First-principles data

At the mBJ level, YTaO4 (space group P-4m2) (remark: doubtful) shows a mean electron effective mass of 0.97 m_e. At the DFT (r2SCAN) level, Hf2Ca3S7 (space group I4/mmm) shows a hole mass (harmonic mean over directions) of 0.668 m_e.